Calculated properties

According to r2SCAN meta-GGA, Ta8MnFeP2 (P4/m, tetragonal) (2/2 superlattice) has a net magnetic moment μ of 0.18 μ_B/atom.
At the r2SCAN+rVV10 level, HfVSe4 (P-3m1, trigonal) shows a net magnetic moment μ of 0.18 μ_B/atom.
At the DFT (PBEsol) level, WPt2Co (Ama2, orthorhombic) shows a net magnetic moment μ of 0.15 μ_B/atom.
At the r2SCAN meta-GGA level, FeCoNi2 (P4/mmm, tetragonal) shows a net magnetic moment μ of 1.49 μ_B/atom.